DFT results

HSE06 predicts that an O vacancy near the interface of amorphous ZrO2 on amorphous SiO2 (0.3 Å into the amorphous ZrO2 from interface 1, at a site bonded to 1 Si + 1 Zr) (remark: one site in one model; a metastable level; a lower structure may be missing; this method missed its lab check; includes rebonding) has an ε_vert(+1→+2) − E_VBM(a-ZrO2) of -0.02 eV, a reorganization energy in the final charge state, q = +1 → +2 of 4.15 eV and a configuration-coordinate difference ΔQ between the +2 and +1 charge states of 11.4 amu^½ Å.
HSE06//r2SCAN+rVV10 predicts that the reaction OH(surface) + 1/2 Cl2(g) → Cl(surface) + 1/2 O2(g) + 1/2 H2(g) on amorphous HfO2 surface with a starting OH density of 6.7 nm⁻², of which 5.0 nm⁻² has been replaced by chlorine (periodic surface cell, 1.20 nm² in area) (remark: not checked against measurements; a rebuilt layer, which a real surface needn't reach; one patch of a glass that a learned potential made) has a mean energy change of the reaction on going from zero to this coverage of 1.39 eV.
r2SCAN+rVV10 gives a slab model of the monoclinic ZrO2 (011) surface (P21/c, free-standing, 8 cation layers) (NH-for-O exchange at a coverage of 3 per 38 Å² on each surface) (remark: not checked against measurements) a surface stress σs parallel to the 5.13 Å side of the cell (+ tensile, − compressive) of -2.47 N/m, a surface stress component perpendicular to the 5.13 Å axis (positive in tension) of 1.85 N/m and a magnitude of the shear component of the surface stress along the 5.13 Å axis of 0.65 N/m.
HSE06 on r2SCAN geometries predicts that SnO2:Zr (P42/mnm, 6.25% of the Sn sublattice, [Zr] = 1.7×10²¹ cm⁻³) (regularly spaced neutral dopants, constrained to the pristine r2SCAN cell, no SO coupling) (remark: this method missed its lab check) has a calculated shift in bandgap energy from the undoped to the doped crystal (host-like band edges) of 0.276 eV.
rev-vdW-DF2 gives the reaction CH2CHCH2* → CH2CCH2* + H* on Cu(111) (remark: not checked against measurements) an energy change of the surface reaction, each species adsorbed on its own of 0.94 eV.
HSE06 ΔSCF on r2SCAN+rVV10 geometries predicts that an F atom (bonded to C; one of 2 alike) of intact adsorbed CF2 on OH-terminated amorphous Al2O3 (7.2 OH nm⁻²) (surface concentration Γ = 0.90 nm⁻²) (remark: its lab check passed, but had no case like this; one small patch, and a learned potential made the glass; the surface is metastable, as it has a lower form; at best metastable, as a reacted form is lower; a bond of the surface opens) has a BE(F 1s) relative to E_vac of the surface prior to adsorption (single-line experimental calibration) of 690.93 eV.
RPBE//rev-vdW-DF2 gives NO adsorbed on Si-terminated hexagonal MoSi2(10-11) (remark: the same calculation in rev-vdW-DF2 missed its lab check; some starts fell apart, so it may be short-lived) a chemisorption or physisorption energy (negative if bound) of -1.57 eV and a reaction energy to form it from the gases NH3, H2O and H2 of 2.53 eV.
r2SCAN on r2SCAN+rVV10 geometries gives the reaction B-N + NH3 → B-NH2 + H-N of one molecule with one B-N bond in a-BN (sp²) (at the bond giving the lowest saddle point located) (remark: barely checked against measurements; the glass is a bond-switching model; probably about 0.2 eV too low, to judge by coupled cluster on molecules) an activation barrier ΔE‡ referenced to the molecule's most stable precursor state at the bond of 0.24 eV.
r2SCAN+rVV10 gives the reaction 1/2 Cl2(g) → Cl(surface) on GaAs(110) surface carrying 1.5 adsorbed chlorine atoms per nm², with no adsorbates beforehand (periodic surface cell, 1.35 nm² in area) (remark: this method missed its lab check on metals) a mean energy change of the reaction on going from zero to this coverage of -1.70 eV.
r2SCAN-D4//ωB97X-D3(BJ) predicts that gaseous Ir(NH2) (name: amidoiridium) (remark: not checked against measurements) has an adiabatic IP of 8.06 eV, an electron affinity at the fixed neutral geometry of 0.86 eV, an adiabatic electron affinity of 0.95 eV and a VDE of the anion of 1.10 eV.
HSE06 (partly with r2SCAN force constants) + T-matrix and Boltzmann transport predicts that magnesium replacing carbon (MgC) in β-SiC (+4 charge state, Mg relaxes to an interstitial-like position next to the vacated site, phonon scattering by free carriers not included) (remark: the same calculation in r2SCAN missed its lab check on dopants that give free carriers; the defect's scattering is probably a little low; may not be converged in the phonon mesh; from a small supercell, whose images affect the defect strongly) has a critical defect concentration for a 10% drop in κL at room temperature of 1.6e+18 cm⁻³ and a critical defect concentration for a 50% drop in κL at room temperature of 3.4e+19 cm⁻³.
HSE06 predicts that interstitial H near the interface of SiO2 on Si0.75Ge0.25(001) strained to Si (5.4 Å from interface 1 in a-SiO2, bonded to 1 O for q = +1 and to 1 Si for q = -1) (remark: one site in one model) has a net magnetic moment (spin only) in charge state +1 of 0.00 μ_B, a closest-neighbor bond length of the H atom, to O, charge state +1 of 0.972 angstrom and a q_IAO(H), charge state +1 of 0.45 e.
PBE0-D3(BJ) gives the gas-phase reaction Ge(OiPr)2 → GeH(OiPr) + Me2CO (remark: not checked against measurements) a ΔH_rxn at 298 K of 156.8 kJ/mol and an entropy of reaction, ΔS_rxn (T = 298 K, P = 1 bar) of 181 J/(mol K).
ωB97M-V//r2SCAN+rVV10 predicts that the reaction O-[C3H9Si]* + Ir(acac)3 → O-Ir(acac)2* + [C3H9Si]acac (Ir(acac)3 = tris(acetylacetonato)iridium) at a full inhibitor layer of (dimethylamino)trimethylsilane (bound by SiMe3(NMe2) + H* → SiC3H9* + C2H7N; 2.8 per nm²) on amorphous SiO2 surface with an OH density of 4.1 nm⁻² (1.45 nm² of surface per supercell) (remark: not checked against measurements; crowded by its periodic images; from a constrained structure, not a true saddle; one patch of a glass that a learned potential made; the slab has a lower form) has an activation energy from the adsorbed state of 4.65 eV.
LDA gives RP-structured Ca2TiO4 ((001) film at 0% biaxial strain, space group Pbca, the ideal Ruddlesden-Popper cell's axes a ≤ b, single domain at 0 K and fixed strain) (remark: the same calculation in r2SCAN+rVV10 missed its lab check) a ⟨εs⟩ of 48.1, an out-of-plane static κ of 17.5, a static dielectric tensor component εaa of 63.3, an εb(0) of 63.3 and a c-axis static dielectric constant of 17.5.
ωB97X-D3(BJ) predicts that gaseous MgClBr (name: bromochloromagnesium) has a Hirshfeld charge q(Mg) of 0.68 e, a Hirshfeld charge q(Cl) of -0.35 e and a Hirshfeld charge q(Br) of -0.32 e.
LDA on rescaled PBEsol geometries predicts that a surface step running in the [011] direction on the (100) facet with aluminum termination of RuAl (space group Pm-3m, No. 221) (unreconstructed, one layer high, from the vicinal (6 -1 1) surface with terraces 12.6 Å wide, third lowest-energy edge termination in PBEsol at midway chemical potentials, whose least coordinated atom is Al with 7 neighbours, with 1 fewer Al atom per period than the crystal and its terraces would have) (remark: such dipoles came out smaller than the few measured ones) has a step dipole per period along the edge (positive values lower the work function) of -0.928 D.
rev-vdW-DF2//r2SCAN+rVV10 predicts that the reaction RuCpEt(CO)2 → Ru(C5H5)(CO)2* + Et* (RuCpEt(CO)2 = dicarbonyl(cyclopentadienyl)(ethyl)ruthenium) on amorphous WO3 with an OH density of 4.1 nm⁻², as a model of native W oxide (1.46 nm² of surface per supercell) (remark: not checked against measurements; one patch of a glass that a learned potential made) has a final-state energy with products adsorbed, relative to reactants at infinite separation of 0.20 eV.
r2SCAN+rVV10 predicts that wurtzite ZnO containing 41.7 at.% cadmium relative to total cations (no applied stress, one SQS realization with cell contents Zn28Cd20O48) has an average Bader charge per Zn atom of 1.29 e, an average Bader charge per Cd atom of 1.21 e and an average Bader charge per O atom of -1.25 e.
ωB97X-D3(BJ) predicts that the gas-phase reaction HfCl4 + Si(NH2)4 → Hf(NHSi(NH2)3)Cl3 + HCl (second reactant: a molecular model of an amino group; surface modeled: silicon nitride) (remark: the new group bends back onto the metal, which a surface may not allow) has a distance between the newly bonded Hf and N atoms in the first product of 2.04 angstrom, a Mayer bond order of the first product's new hafnium–nitrogen bond of 1.06 and a q_Hf (Hirshfeld, product 1) of 0.63 e.
r2SCAN predicts that an O atom (bonded to 2 In and 2 Zn; 3.82 Å from the defect) at interstitial H (charge +1; as a hydroxyl; nearest metals Zn at 2.3 Å, Ga at 2.4 Å, Zn at 2.4 Å, In at 2.6 Å and Zn at 2.7 Å) in non-crystalline InGaZnO4 formed by cooling at 3 kelvin per picosecond (remark: such values missed their lab check; a learned potential made the glass) has an electric quadrupole coupling constant C_Q of the O-17 nucleus of 2.34 MHz and an electric-field-gradient (EFG) asymmetry η of 0.65.
r2SCAN gives polar orthorhombic HfO2 (space group 29) with cation-site Sm at 12.5% and compensating O vacancies on 3.12% of the O sublattice (fully relaxed, one Hf28Sm4O62 special quasirandom structure (SQS), single-domain, x_1 along the long axis and x_3 along P, with P referenced to fluorite) (remark: not checked against measurements) a C44 of 79 GPa, a C55 of 59 GPa and a C66 of 101 GPa.
r2SCAN+rVV10 gives wurtzite GaN containing 20.8 at.% boron relative to total cations (no applied stress, one SQS realization with cell contents Ga38B10N48) an effective coordination number (ECN) of Ga of 4.0, an average bond length lav of Ga of 1.933 angstrom, an effective coordination number (ECN) of B of 3.7, an average bond length lav of B of 1.606 angstrom, an effective coordination number (ECN) of N of 3.2 and an average bond length lav of N of 1.793 angstrom.
LAK on r2SCAN geometries predicts that the 96 O atoms in amorphous In-Ga-Zn oxide (In:Ga:Zn = 1:3:2) (defect-free, quenched sample 7) (remark: such values missed their lab check; a learned potential made the glass) has an all-site mean magnitude of C_Q (e²qQ/h) for ¹⁷O of 3.99 MHz, a mean absolute ¹⁷O quadrupolar coupling constant C_Q over the 70 sites coordinated by 3 metal atoms of 4.60 MHz and a mean absolute ¹⁷O quadrupolar coupling constant C_Q over the 25 sites coordinated by 4 metal atoms of 2.22 MHz.